First-principles data

At the vdW-DF3-opt1 level, orthorhombic AlRuMg [No. 38] shows a D(E) averaged from about 0.2 eV below to about 0.2 eV above EF of 0.377 states/eV per atom.